Task: estimate the HSE06 result for a (110)-oriented surface of orthorhombic PdAu3In (space group #63) (8.0-Å-thick slab).
Answer: computed bandgap 0.0 eV

Task: estimate the PBEsol result for a (100) film of ZrNb2C2 (roughly 10 angstroms thick, using the ordered phase's crystallographic axes).
Answer: computed bandgap 0.0 eV

Task: estimate the WC result for monoclinic SiC3O8 (space group #5).
Answer: computed bandgap 7.0 eV

Q: What does MVS give for monoclinic BAl4PSb2As2 (space group #6)?
A: The computed bandgap is 0.3 eV.

Task: estimate the LDA result for a (110)-oriented surface of tetragonal AuAl8 (space group #139) (12.0-Å-thick slab).
Answer: computed bandgap 0.0 eV

Task: estimate the HSE06 result for a (100)-oriented surface of tetragonal LaZr2Ir2 (space group #139) (6.8-Å-thick slab).
Answer: computed bandgap 0.0 eV

Task: estimate the HISS+SOC result for a sheet of rhombohedral Zr2TaSe6 (space group #148) (1-layer-thick film).
Answer: computed bandgap 0.0 eV

Task: estimate the vdW-DF-cx result for cubic TaFe4Cd (space group #216).
Answer: computed bandgap 0.0 eV

Task: estimate the PBEsol result for a (110) film of GdHg (about 13 Å thick, with Mn for the outermost Gd).
Answer: computed bandgap 0.0 eV

Task: estimate the r²SCAN result for triclinic YBi2ScO6 (space group #1).
Answer: computed bandgap 3.1 eV

Q: What does r²SCAN give for LaAu2GaSn (space group P4/nmm)?
A: The computed bandgap is 0.0 eV.

Q: What does PBEsol give for a (11-20)-oriented surface of hexagonal SrAl2As2 (space group #194) (8.0-Å-thick slab)?
A: The computed bandgap is 0.3 eV.

Q: What does GW (G0W0 from PBE) give for the (010) surface of Li2BrI (space group Cm) (4.3 Å film) (remark: doubtful)?
A: The computed bandgap is 8.0 eV.

Q: What does HISS give for tetragonal Hf3Sc3Ru4Ga2 (space group #139)?
A: The computed bandgap is 0.0 eV.

Q: What does HSE06 give for the (110) surface of La2IrPd (space group Fm-3m) (10.1 Å film)?
A: The computed bandgap is 0.0 eV.

Task: estimate the mBEEF result for a sheet of monoclinic HfZrPtSe6 (space group #8) (1-layer-thick film).
Answer: computed bandgap 1.0 eV